| crystal | symmetry | case | functional | remark | isotropic ²⁹Si hyperfine coupling a [MHz] | axial ²⁹Si hyperfine coupling b (A∥ = a + 2b) [MHz] |
|---|---|---|---|---|---|---|
| 4H-carborundum | #186 | P_C-Ti_Si pair, 4H polytype, charge 0, spin 1/2, on the quasi-cubic site of C and the quasi-cubic site of Si, about Cs symmetry, nucleus: Si with 4 C at 1.83 to 1.90 Å, 3.23 Å from the atom with the most spin, mean of 2 alike | DD-PBE0 on HSE06 geometries | not fully relaxed; the isotropic part lacks core polarization | -16.2 | -1.03 |
| alpha-quartz SiO2 | P3221 | Zr on Si's site next to interstitial F, charge 0, spin 1/2, about C1 symmetry, nucleus: Si with 4 O at 1.61 to 1.63 Å, 3.53 Å from the atom with the most spin | HSE06 | the isotropic part lacks core polarization | -0.07 | -0.36 |
| diamond cubic Si | Fd-3m | Au on Si's site next to interstitial Na, charge +1, spin 1/2, about Cs symmetry, nucleus: Si with 4 Si at 2.35 to 2.44 Å and 1 Na at 2.79 Å, 4.55 Å from the atom with the most spin, mean of 2 alike | HSE06 | the ground state is unsure; the isotropic part lacks core polarization | -10.6 | -2.82 |